{"compound": "LiPbSi", "space_group": "No. 194", "method": "LAK", "remark": "doubtful", "density of states within about 0.2 eV of the Fermi energy [states/eV per atom]": 0.345}
{"compound": "NbWS4", "space_group": "No. 8", "system": "under biaxial strain of -2.4% in the (100) plane", "method": "PBEsol", "density of states within about 0.2 eV of the Fermi energy [states/eV per atom]": 0.476}
{"compound": "HfZrNbTe6", "space_group": "P3m1", "method": "PBE+D3(BJ)", "density of states within about 0.2 eV of the Fermi energy [states/eV per atom]": 0.495}
{"compound": "B2 NiSi", "space_group": "No. 221", "method": "PBEsol", "density of states within about 0.2 eV of the Fermi energy [states/eV per atom]": 0.300, "average band velocity magnitude at E_F [10⁵ m/s]": 6.870}
{"compound": "Zr2HfNb2N5", "space_group": "R3m", "method": "r²SCAN+rVV10", "remark": "doubtful", "density of states within about 0.2 eV of the Fermi energy [states/eV per atom]": 0.300}
{"compound": "CoNi2Si6", "space_group": "No. 164", "method": "PBE", "density of states within about 0.2 eV of the Fermi energy [states/eV per atom]": 0.201}
{"compound": "Ni3Cd3Te4", "space_group": "Pm", "system": "-2.4% biaxial strain in the (010) plane, other dimensions held", "method": "PBE", "density of states within about 0.2 eV of the Fermi energy [states/eV per atom]": 0.473}
{"compound": "PtPdNi2Ge4", "space_group": "No. 6", "system": "under biaxial strain of +2% in the (001) plane", "method": "rSCAN", "density of states within about 0.2 eV of the Fermi energy [states/eV per atom]": 0.254}